First-principles data

Task: estimate the transition-state theory on optB88-vdW//r²SCAN+rVV10 result for (tert-butylimido)tris(dimethylamido)tantalum adsorbed on clean (111) surface of copper (1.48 nm² supercell, gas pressure 10 Pa) (remark: not checked against measurements).
Answer: log10 θ_eq of the intact molecule at 250 °C, neglecting reactions -3.9